compound & space group & theory & T_c (μ* = 0.10) [K] & T_c (μ* = 0.16) [K] \\
\hline
Cu3Ti-type SnCu₃ & - & PBEsol + spin-orbit coupling & 0.00 & 0.00 \\
PdMg₂Sr & No. 63 & r²SCAN & 0.00 & 0.00 \\
Heusler SnNi₂Li & - & r²SCAN & 0.14 & 0.00 \\
AlZn₂Rh₄Hf & No. 123 & PBEsol + spin-orbit coupling & 0.00 & 0.00 \\
CaSb₂ & No. 11 & r²SCAN & 1.6 & 0.64 \\
YAuAl3 & I4mm & r²SCAN & 0.00 & 0.00 \\
TiTe2 & R-3m & PBEsol + spin-orbit coupling & 0.95 & 0.20 \\
B19 IrW & - & r²SCAN & 2.3 & 0.70 \\
Ag₃Sb & No. 25 & PBEsol + spin-orbit coupling & 1.6 & 0.70 \\
Ta₃SnS₆ & No. 193 & r²SCAN & 0.49 & 0.00 \\
SnRhLa & No. 189 & PBEsol + spin-orbit coupling & 4.7 & 2.5 \\
ZrSiS & No. 129 & r²SCAN & 0.00 & 0.00 \\
Ir3Ge7-type Mo₃Sb₇ & - & r²SCAN & 12 & 8.6 \\
BaIrAl2 & Cmcm & PBEsol + spin-orbit coupling & 0.75 & 0.14 \\
SnPt₂Si₂ & No. 194 & r²SCAN & 0.62 & 0.10 \\
Y3Rh2AgIn3 & P-62m & r²SCAN & 0.80 & 0.16 \\
Mg4RuIrGe2 & P-6m2 & r²SCAN & 2.8 & 1.1 \\
ordered W₀.₇₅Mo₀.₂₅ & No. 139 & r²SCAN & 0.00 & 0.00 \\
ordered W₀.₂₅Mo₀.₇₅ & No. 10 & PBEsol + spin-orbit coupling & 0.70 & 0.00 \\
B1 HfN & - & r²SCAN & 16 & 10 \\
Sc₅As₄Se & No. 71 & r²SCAN & 0.00 & 0.00 \\
RhLaGe₃ & No. 107 & r²SCAN & 0.41 & 0.00 \\
InPtLi₂ & No. 216 & r²SCAN & 0.44 & 0.00 \\
HfAl4C4 & P-3m1 & PBEsol + spin-orbit coupling & 0.00 & 0.00 \\
Ru₃W & No. 194 & r²SCAN & 11 & 7.2 \\
In₈IrLa₂ & No. 123 & PBEsol + spin-orbit coupling & 0.26 & 0.00 \\
Al₁₁Zr₄Ge & No. 47 & r²SCAN & 0.00 & 0.00 \\
BaPt3Cu2 & P6/mmm & r²SCAN & 0.00 & 0.00 \\
SrRh6As4 & P-6m2 & r²SCAN & 1.2 & 0.26 \\
Zr₂HfN & No. 36 & PBEsol + spin-orbit coupling & 0.50 & 0.00 \\
Ni₄La₃Si₄ & No. 71 & r²SCAN & 3.6 & 1.6 \\
TaZrN & No. 129 & r²SCAN & 3.2 & 1.1 \\